## AlN (wurtzite), B content 16.7% of cation sites, stress-free, one quasi-random Al40B8N48 cell
r²SCAN+rVV10 results
remark: not checked against measurements
unit-cell parameter a: 3.018 Å
c-axis lattice constant: 4.843 Å

## (111) facet of In2O3 in the bixbyite structure, hydroxylated to 3.4 bridging OH per nm², N atom (in C9H24HfN3; bonded to 2 C and Hf; accepting an H bond from O) of the adsorbed product of the step O-H* + Hf(NEtMe)4 → O-Hf(NEtMe)3* + HNEtMe, coverage 0.56 per nm²
r²SCAN+rVV10 results
remark: the product may have lower forms
smallest bond length d(N–C): 1.46 Å
maximum N–C bond length: 1.47 Å
nitrogen–hafnium bond length: 2.15 Å
H···acceptor distance of the hydrogen bond accepted from O: 1.68 Å
height relative to the topmost heavy atom of the surface before adsorption: 1.9 Å

## V_O with 2 added F near the a-SiO2/a-InGaZnO4 interface, 0.7 Å into the amorphous InGaZnO4 from interface 2
HISS results
remark: one site in one model; not checked against measurements
binding energy of 2 F relative to free atoms (positive = bound), in charge state 0 before and after: 10.85 eV

## gas-phase dissociative ionization e⁻ + CH2=C=O → CO + CH2⁺ + 2 e⁻, parent molecule: ketene
PBE0-D3(BJ)//ωB97X-D3(BJ) results
thermochemical threshold at 0 K: 14.09 eV

## In_Al near the a-Al2O3/a-InGaZn4O7 interface, 2.1 Å into the amorphous Al2O3 from interface 1, at a site bonded to 4 O
HISS results
remark: one site in one model; shallow levels aren't counted
charge state stable throughout the band gap of amorphous InGaZn4O7: 0.00 e

## added copper atom in borosilicate glass with B:Si = 4:15, charge +1, mean over cells
DFT-r2SCAN results
remark: the glass is a bond-switching model
Q_Bader(Cu) at the initial minimum of the migration path: 0.74 e
total magnetization at the starting point of the migration path: 0 μ_B
nearest-neighbor distance of Cu in the initial state of migration: 1.89 Å
deformation energy of the glass, initial site of the hop: 0.61 eV

## hydroxylated (-111) surface of monoclinic ZrO2 with 4.5 bridging OH groups per nm², Mo atom (bonded to 2 O and 2 Cl, and to 2 O of the surface) of intact adsorbed MoO2Cl2, coverage 0.75 per nm²
HSE06 ΔSCF on r²SCAN+rVV10 geometries results
remark: its lab check passed, but had no case like this; its calibration, in a metal, may not carry over; a bond of the surface opens; less sure, as electrons probably drifted into a level that the hole pulls down; functionals disagree widely; less sure for a transition metal in a compound
EB(Mo 3d5/2) (adsorbate-free surface E_vac = 0, calibrated to one experimental line): 238.24 eV

## the reaction Ru(acac)2(CO)2(g) + 2 CH3CH2OH(g) → Ru(s) + 2 CH3CHO(g) + 9/2 C2H4(g) + 3 CO2(g), acac: acetylacetonate
optB88-vdW//rev-vdW-DF2 results
remark: this method missed its lab check, putting depositions too far uphill
reaction energy from total electronic energies: 3.93 eV
ΔG_rxn (200 °C, each gas at 1 bar): -1.37 eV
ΔG_rxn (300 °C, each gas at 1 bar): -2.35 eV
ΔG_rxn (400 °C, each gas at 1 bar): -3.32 eV

## SiC (carborundum) (space group No. 186), Cu substituting for Si at the 30° Si-core basal Shockley partial, 4H polytype, Burgers vector 1/3⟨1-100⟩, line along ⟨11-20⟩, glide plane (0001), core structure: glide set, with its core atoms paired along the line, one defect per 12.3 Å of line
HSE06 on r²SCAN geometries results
remark: the same calculation in r2SCAN missed its lab check in Si
defect–dislocation binding energy at EF = EV + 0.72 eV, positive for attraction: 2.74 eV
defect–dislocation binding energy at EF = EV + 2.96 eV, positive for attraction: 0.98 eV

## Au_Ta substitutional defect in amorphous Cu50Ta50, mean over sites
PBEsol on r²SCAN geometries results
remark: not checked against measurements; a learned potential made the glass; only 2 sites gave a value
energy of substitution with Au and Ta chemical potentials taken from the bulk elements: -0.03 eV

## the reaction Mo(CH2CHCH2)Cp(CO)2* → MoCp(CO)2* + CH2CHCH2* on Mo(110) precovered with 1.7 (Cp) per nm², 1.75 nm² cell
harmonic transition-state theory on r²SCAN+rVV10//rev-vdW-DF2 results
remark: the same calculation in rev-vdW-DF2 missed its lab check on clean surfaces' barriers; an adsorbed state may be short-lived; no saddle, as the path falls straight to the products; may be too fast, as any rise to the separated fragments isn't counted
log10 of the forward rate constant in s⁻¹ at 200 °C: 12.4
log10 of the forward rate constant in s⁻¹ at 300 °C: 12.5
log10 of the forward rate constant in s⁻¹ at 400 °C: 12.6

## Al0.75Sc0.25N (wurtzite), B content 8.33% of cation sites, stress-free, one quasi-random Al32Sc12B4N48 cell
DFT (LDA) results
remark: the same calculation in r2SCAN+rVV10 missed its lab check
k_t²: 20.0 %